First-principles data

Ga2RuNiCa (I-4m2, No. 119)
functional: r²SCAN
hyperbolic spectral bandwidth Δ(ħω): 0.00 eV
average imaginary part of the interband relative permittivity (800–2500 nm): 36

CoTi2Zr2 (C2/m, No. 12)
functional: r²SCAN
hyperbolic spectral bandwidth Δ(ħω): 0.00 eV
average imaginary part of the interband relative permittivity (800–2500 nm): 50

Mo6VTa5 (Immm, No. 71)
functional: r²SCAN
hyperbolic spectral bandwidth Δ(ħω): 0.00 eV
average imaginary part of the interband relative permittivity (800–2500 nm): 31

Y4SbAsSe2 (P2/m)
functional: r²SCAN+rVV10
hyperbolic spectral bandwidth Δ(ħω): 0.00 eV
average imaginary part of the interband relative permittivity (800–2500 nm): 4.1

Sc8CSe3S4 (R-3m, No. 166)
functional: r²SCAN
hyperbolic spectral bandwidth Δ(ħω): 0.00 eV
average imaginary part of the interband relative permittivity (800–2500 nm): 19

AlCu2PtSc4 (R-3m, No. 166)
functional: r²SCAN
hyperbolic spectral bandwidth Δ(ħω): 0.00 eV
average imaginary part of the interband relative permittivity (800–2500 nm): 30

BaHf4S8 (R-3m)
functional: r²SCAN+rVV10
hyperbolic spectral bandwidth Δ(ħω): 1.07 eV
average imaginary part of the interband relative permittivity (800–2500 nm): 0.74

MgHf2Ag (P4mm)
functional: r²SCAN
hyperbolic spectral bandwidth Δ(ħω): 0.00 eV
average imaginary part of the interband relative permittivity (800–2500 nm): 31

MoIr5 (P-62m)
functional: r²SCAN
hyperbolic spectral bandwidth Δ(ħω): 0.00 eV
average imaginary part of the interband relative permittivity (800–2500 nm): 71

AlCo8 (I4/mmm, No. 139)
functional: r²SCAN
hyperbolic spectral bandwidth Δ(ħω): 0.00 eV
average imaginary part of the interband relative permittivity (800–2500 nm): 47

SnGa5In (P4/mmm, No. 123)
functional: r²SCAN
hyperbolic spectral bandwidth Δ(ħω): 0.00 eV
average imaginary part of the interband relative permittivity (800–2500 nm): 89

PdCa2Ge (P2_1/m, No. 11)
functional: r²SCAN
hyperbolic spectral bandwidth Δ(ħω): 0.06 eV
average imaginary part of the interband relative permittivity (800–2500 nm): 19

ZnNbTi (P4/nmm, No. 129)
functional: r²SCAN
hyperbolic spectral bandwidth Δ(ħω): 0.00 eV
average imaginary part of the interband relative permittivity (800–2500 nm): 54

PdNbTi (P-3m1, No. 164)
functional: r²SCAN
hyperbolic spectral bandwidth Δ(ħω): 0.00 eV
average imaginary part of the interband relative permittivity (800–2500 nm): 59

Pd6ZrSc5 (Immm, No. 71)
functional: r²SCAN
hyperbolic spectral bandwidth Δ(ħω): 0.00 eV
average imaginary part of the interband relative permittivity (800–2500 nm): 13

Ag2Mg6Y (P4/mmm, No. 123)
functional: r²SCAN
hyperbolic spectral bandwidth Δ(ħω): 0.00 eV
average imaginary part of the interband relative permittivity (800–2500 nm): 35

BiAgMg3 (P2_1/m, No. 11)
functional: r²SCAN
hyperbolic spectral bandwidth Δ(ħω): 0.00 eV
average imaginary part of the interband relative permittivity (800–2500 nm): 35

Nb5Rh6Pd (Immm)
functional: r²SCAN
hyperbolic spectral bandwidth Δ(ħω): 0.00 eV
average imaginary part of the interband relative permittivity (800–2500 nm): 68

CaSrSi3 (Cmcm, No. 63)
functional: r²SCAN
hyperbolic spectral bandwidth Δ(ħω): 0.00 eV
average imaginary part of the interband relative permittivity (800–2500 nm): 25

Ga3RhMg3 (C2/m, No. 12)
functional: r²SCAN
hyperbolic spectral bandwidth Δ(ħω): 0.00 eV
average imaginary part of the interband relative permittivity (800–2500 nm): 43

SnAu4Ag2Ca (R-3m, No. 166)
functional: r²SCAN
hyperbolic spectral bandwidth Δ(ħω): 0.00 eV
average imaginary part of the interband relative permittivity (800–2500 nm): 52

MgRh5Al6 (Immm)
functional: r²SCAN
hyperbolic spectral bandwidth Δ(ħω): 0.00 eV
average imaginary part of the interband relative permittivity (800–2500 nm): 39

Pt4Sr2Ge3P (P-4m2, No. 115)
functional: r²SCAN
hyperbolic spectral bandwidth Δ(ħω): 0.00 eV
average imaginary part of the interband relative permittivity (800–2500 nm): 32

Al3Zr12Sc (P4/mmm, No. 123)
functional: r²SCAN
hyperbolic spectral bandwidth Δ(ħω): 0.00 eV
average imaginary part of the interband relative permittivity (800–2500 nm): 54

PdSc6S4 (Cmcm)
functional: r²SCAN
hyperbolic spectral bandwidth Δ(ħω): 0.00 eV
average imaginary part of the interband relative permittivity (800–2500 nm): 34

GaAgSc (P6_3/mmc, No. 194)
functional: r²SCAN
hyperbolic spectral bandwidth Δ(ħω): 0.00 eV
average imaginary part of the interband relative permittivity (800–2500 nm): 15

Al14ZnMg (Amm2, No. 38)
functional: r²SCAN
hyperbolic spectral bandwidth Δ(ħω): 0.00 eV
average imaginary part of the interband relative permittivity (800–2500 nm): 97

La2Pd3Si (Fmmm)
functional: r²SCAN
hyperbolic spectral bandwidth Δ(ħω): 0.00 eV
average imaginary part of the interband relative permittivity (800–2500 nm): 39

CuBaSb2 (P4/nmm, No. 129)
functional: r²SCAN+rVV10
hyperbolic spectral bandwidth Δ(ħω): 0.92 eV
average imaginary part of the interband relative permittivity (800–2500 nm): 11

Pd7As2Te (I4/mmm)
functional: r²SCAN
hyperbolic spectral bandwidth Δ(ħω): 0.03 eV
average imaginary part of the interband relative permittivity (800–2500 nm): 45

Zn4Pd2Ba3 (C2/m, No. 12)
functional: r²SCAN
hyperbolic spectral bandwidth Δ(ħω): 0.00 eV
average imaginary part of the interband relative permittivity (800–2500 nm): 35

CaGa2Si2 (P-3m1)
functional: r²SCAN
hyperbolic spectral bandwidth Δ(ħω): 0.09 eV
average imaginary part of the interband relative permittivity (800–2500 nm): 5.0